Computed values

Q: What does r2SCAN0+SOC give for ZnSc2GeN4 [I-4, No. 82]?
A: The calculated lowest direct bandgap is 5.167 eV.